Calculated properties

compound & space group & system & theory & remark & result \\
\hline
TaPd9Zn2 & #123 & neutral Pd-site vacancy (V_Pd) (site 1 of 4), 48-atom host supercell & PBEsol+DMFT & - & max. long-lived d moment (PM state) 0.036 μ_B; largest instantaneous d-shell magnetic moment 0.750 μ_B \\
Ba2Pd4ZnAs3 & #115 & neutral As-on-Pd antisite (As_Pd) (site 1 of 3), 30-atom host supercell & DFT-r2SCAN & - & electronic density of states near the Fermi level (within about 0.4 eV) 0.434 states/eV per atom \\
CuAu2Te4(001) surface & #12 & thickness t = 12.1 Å & BEEF-vdW & - & electronic density of states near the Fermi level (within about 0.2 eV) 0.512 states/eV per atom \\
tetragonal SrRuO3 & #140 & - & PBEsol+DMFT & - & max. long-lived d moment (PM state) 1.179 μ_B; largest instantaneous d-shell magnetic moment 1.836 μ_B \\
LaBiAl2O6 & #146 & Ti substituting for Bi (Ti_Bi), 1 of 4 replaced & DFT-r2SCAN & doubtful: the run may have ended in a false, metastable or unconverged electronic or spin state & substitution energy -2.77 eV \\
MnFeAl2 & Cmcm & neutral Fe vacancy, 32-atom cell & DFT-r2SCAN & - & electronic density of states near the Fermi level (within about 0.4 eV) 0.583 states/eV per atom; spin polarisation of the electronic states near the Fermi level -34.94 %; total magnetic moment per cell 37.3 μ_B; max. atomic spin moment m_s 3.288 μ_B \\
Sc4Ru2NiGa & #166 & Ti substituting for Sc (Ti_Sc) (next to 3 Ga, 1 Ni, 4 Ru and 6 Sc), 1 of 16 replaced & DFT-r2SCAN & - & electronic density of states near the Fermi level (within about 0.4 eV) 0.494 states/eV per atom \\
W2Pt3Pd & Pmm2 & neutral O interstitial, 36-atom cell, from the pure elements & DFT-HSE06 & doubtful: it includes the strain energy of another functional's geometry & defect formation enthalpy ΔH_f 1.28 eV \\